We ran DD-r²SCAN on the point defect Co<sub>La</sub> in hexagonal lanthanum sesquioxide [#164] (net spin 3 μB at charge -1 and 2 μB at charge -2, in a metastable form at charge -2) (remark: it has rearranged away from the named sites; the host also self-traps holes; such values missed their lab check) and found that its photon energy of vertical emission on hole capture at charge -2, if radiative is 3.10 eV.